Computed values

When LaZn4 on β-Ga2O3(001) is calculated with DFT-r2SCAN, the areal energy density of the interface is -1.98 J m⁻².
When a film of crystalline Lu on a-HfO2 is calculated with DFT-r2SCAN (remark: a learned potential made the glass), the vacuum work function of the separated metal slab is 3.144 eV and the W_sep (unrelaxed) is 4.686 J m⁻².